HfWCu (space group P4/nmm)
functional: PBEsol
bulk modulus K: 190 GPa

Pb₆CdS₇ (space group I4/mmm, #139)
functional: PBEsol
bulk modulus K: 56 GPa

MoAl₄ (space group I4/m, #87)
functional: MACE-MPA-0 (machine-learned potential)
remark: doubtful: the cell is unstable against strain in DFT
bulk modulus K: 151 GPa

NiZnAl (space group Imma, #74)
functional: PBEsol
bulk modulus K: 120 GPa